Calculated properties

crystal, symmetry, theory, bulk elastic modulus [GPa], measured
Cu2ZnSiSe4, Pmn21, r²SCAN, 71, -
MgZr₃N₄, "Pm-3m, #221", r²SCAN, 244, -
Mg₈In₇RuF₄₀, "C2, #5", r²SCAN, 93, -
LaAu, Pnma, r²SCAN, 71, -
Na₂PdF₅, "C2/c, #15", r2SCAN+rVV10, 48, -
Ba₂As₂O₇, "P-1, #2", r²SCAN, 45, -
Ga₃Se₄, "R-3m, #166", r2SCAN+rVV10, 46, -
Sc₂PtSn, "Fm-3m, #225", r2SCAN+rVV10, 110, -
Ho2Sn2O7, Fd-3m, r²SCAN, 191, -
Cs4Na3CaAu8, Pm, r²SCAN, 23, -
Zn₃BeTe₄, "P-43m, #215", r²SCAN, 52, -
ZrMo₂O₈, "P-3m1, #164", r²SCAN, 29, "ZrMo2O8 (α, P-31c): bulk modulus 17 GPa"